| Crystal | Space group | Theory | Result |
|---|---|---|---|
| Al4P2BiSb | P-4m2 | HISS | mean electron effective mass 0.25 m_e |
| CuHgGaTe3 | Cm | r²SCAN | volume 30 Å³/atom |